formula	system	theory	mean distance to the nearest neighbour [Å]	height between the outermost atoms [Å]	distance from a replaced site to the nearest atom of the rest of the film [Å]
TiCo	film, in (001) orientation,, thickness ~8 Å, Ir replacing the outermost Co atoms	DFT-PBEsol	2.464	6.450	2.441